DFT results

According to DFT (PBEsol), a (1 0 1) slab of LaFe2P2 (No. 139) (7.1 Å thick film) (remark: doubtful) has an E_surf of 1.9 J/m2.